{"formula": "Pt4SeS7", "case": "sheet, +0.5% biaxial strain in its plane", "xc": "GFN1-xTB (tight binding)", "average electron effective mass [m₀]": 0.78}
{"formula": "rhombohedral CuFeZr₂O₆", "sg": "R3, No. 146", "xc": "DFT-PBE", "remark": "doubtful: the gap is so narrow that the bands may be inverted", "average electron effective mass [m₀]": 3.32}
{"formula": "monoclinic InZnSiN₃", "sg": "Cc, No. 9", "case": "+2.4% biaxial strain in the (001) plane, other dimensions held", "xc": "DFT (r2SCAN)", "average electron effective mass [m₀]": 0.23}
{"formula": "tetragonal ordered Sn₀.₀₆₂₅Ge₀.₀₆₂₅Si₀.₈₇₅", "sg": "P4̄2m, No. 111", "xc": "DFT-PBE", "average electron effective mass [m₀]": 0.27}
{"formula": "trigonal AuScSe₂", "sg": "P3m1, No. 156", "xc": "DFT (r2SCAN)", "remark": "doubtful: the gap is so narrow that the bands may be inverted", "average electron effective mass [m₀]": 0.05}
{"formula": "Bi2Sb2S3Se3", "sg": "R3m", "case": "+0.5% uniaxial strain along [1-100]", "xc": "revPBE+D3", "average electron effective mass [m₀]": 0.20}
{"formula": "rhombohedral ordered AlP₀.₅Sb₀.₅", "sg": "R3m, No. 160", "case": "-3% uniaxial strain along [0001]", "xc": "WC", "average electron effective mass [m₀]": 0.15}
{"formula": "InGa2P3", "sg": "I-4m2", "xc": "DFT-PBEsol", "average electron effective mass [m₀]": 0.10}
{"formula": "trigonal ordered ZnS₀.₇₅Se₀.₂₅", "sg": "P3m1, No. 156", "xc": "PBE+D3(BJ)", "average electron effective mass [m₀]": 0.17}
{"formula": "monoclinic Cs₂PbSe₃", "sg": "C2/m, No. 12", "case": "on the lattice of Cs2SnSe3", "xc": "DFT (LDA)", "remark": "doubtful", "average electron effective mass [m₀]": 1.41}
{"formula": "rhombohedral Li₂TaPO₆", "sg": "R3̄, No. 148", "xc": "DFT-PBE", "average electron effective mass [m₀]": 1.16}
{"formula": "Pb4SSe2Te", "sg": "Pm", "xc": "r2SCAN+rVV10", "average electron effective mass [m₀]": 0.34}
{"formula": "rhombohedral yttrium oxide", "sg": "R3̄c, No. 167", "case": "+1.5% biaxial strain in the (0001) plane, other dimensions held", "xc": "GLLB-SC", "average electron effective mass [m₀]": 0.49}
{"formula": "monoclinic ZrSn₂PtS₈", "sg": "C2/m, No. 12", "xc": "DFT-PBEsol", "remark": "doubtful", "average electron effective mass [m₀]": 0.40}
{"formula": "rhombohedral MgCa₂Zn₂O₅", "sg": "R3m, No. 160", "xc": "DFT-PBE", "average electron effective mass [m₀]": 0.30}
{"formula": "alpha-quartz SiO2", "sg": "P3121", "case": "-1.2% biaxial strain in the (0001) plane", "xc": "revPBE", "average electron effective mass [m₀]": 0.50, "measured": "SiO2 (amorphous): electron mass 0.5 m_e (film, tunnelling effective mass, thermally grown thin oxide, Fowler-Nordheim tunnelling)"}
{"formula": "orthorhombic B₈N₇P", "sg": "Fmm2, No. 42", "xc": "GFN1-xTB (tight binding)", "average electron effective mass [m₀]": 0.59}
{"formula": "orthorhombic Sr₂OCl₂", "sg": "Cmmm, No. 65", "case": "at 3 GPa", "xc": "GLLB-SC", "average electron effective mass [m₀]": 0.63}
{"formula": "orthorhombic ordered Ge₁.₅Si₁.₅N₄", "sg": "Imm2, No. 44", "case": "-2% biaxial strain in the (001) plane", "xc": "DFT-PBE", "average electron effective mass [m₀]": 0.37}
{"formula": "Ga3AlN4", "sg": "Pm", "case": "-1% biaxial strain in the (001) plane", "xc": "revTPSS", "average electron effective mass [m₀]": 0.19}
{"formula": "cubic manganese chromite", "sg": "F4̄3m, No. 216", "xc": "DFT-PBEsol", "average electron effective mass [m₀]": 1.19}
{"formula": "tetragonal perovskite strontium zirconate", "case": "+1.6% uniaxial strain along [001]", "xc": "DFT-PBE", "average electron effective mass [m₀]": 0.71}
{"formula": "trigonal ordered Cd₀.₅Zn₀.₅Te", "sg": "P3m1, No. 156", "case": "+1.5% biaxial strain in the (0001) plane", "xc": "PBE+D3(BJ)", "average electron effective mass [m₀]": 0.08}
{"formula": "orthorhombic ordered GaP₀.₅As₀.₅", "sg": "Pmn2₁, No. 31", "case": "+2% biaxial strain in the (001) plane", "xc": "DFT-PBEsol", "average electron effective mass [m₀]": 0.06}